First-principles data

We ran B2GP-PLYP-D3(BJ)//ωB97X-D3(BJ) on the gas-phase ion-pair formation e⁻ + SbH(NEtMe)2 → SbH(NEtMe)⁻ + NEtMe⁺ (rearranged) + e⁻ (remark: not checked against measurements) and found that its thermochemical threshold energy at 0 K is 6.25 eV. We ran PBE0-D3(BJ)//ωB97X-D3(BJ) on the gas-phase dissociative ionization e⁻ + SbMe2(OSiMe3) → SbMe2⁺ + OSiMe3 + 2 e⁻ (remark: not checked against measurements) and found that its thermochemical threshold energy at 0 K is 11.08 eV. When the gas-phase dissociative electron attachment e⁻ + TiH(vinyl)3 → TiH(vinyl)2⁻ (rearranged) + C2H3 is calculated with CCSD(T)//ωB97X-D3(BJ) (remark: not checked against measurements; a large triples correction), the thermochemical threshold energy at 0 K is 2.48 eV. When the gas-phase dissociative electron attachment e⁻ + TeMe(NHtBu) → Te(NHtBu) + CH3⁻ is calculated with PBE0-D3(BJ)//ωB97X-D3(BJ) (remark: not checked against measurements), the thermochemical threshold energy at 0 K is 2.18 eV. When the gas-phase dissociative ionization e⁻ + Y(NMe2)2(OH) → Y(NMe2)(OH)⁺ + NMe2 + 2 e⁻ is calculated with B2GP-PLYP-D3(BJ)//ωB97X-D3(BJ) (remark: not checked against measurements), the thermochemical threshold energy at 0 K is 8.89 eV. We ran ωB97M-V//ωB97X-D3(BJ) on the gas-phase dissociative ionization e⁻ + NbF5(NHMe2) → NbF4(NHMe2) + F⁺ + 2 e⁻ (remark: not checked against measurements) and found that its thermochemical threshold energy at 0 K is 22.80 eV. When the gas-phase dissociative ionization e⁻ + PdCl2(tmeda) → PdCl(tmeda) + Cl⁺ + 2 e⁻ (tmeda: tetramethylethylenediamine) is calculated with PBE0-D3(BJ)//ωB97X-D3(BJ) (remark: not checked against measurements), the thermochemical threshold energy at 0 K is 16.31 eV. When the gas-phase ion-pair formation e⁻ + NiMe2(tmeda) → NiMe(tmeda)⁺ + CH3⁻ + e⁻ (tmeda: tetramethylethylenediamine) is calculated with PBE0-D3(BJ)//ωB97X-D3(BJ) (remark: not checked against measurements), the thermochemical threshold energy at 0 K is 7.13 eV.